crystal	case	functional	remark	overall reaction energy per atom removed [eV]
amorphous HfO2 film surface carrying 6.7 fluorine atoms per nm²	reaction Hf* + 4 F* + 2 CH4(g) → Hf vacancy + HfF2(CH3)2(g) + 2 HF(g) at a top Hf atom (originally bonded to 5 F and 1 O), lateral cell area of 1.19 nm²	RPBE//r2SCAN+rVV10	r2SCAN+rVV10 missed its lab check on which materials etch; one patch of a glass that a learned potential made; the surface is metastable, as it has a lower form	6.07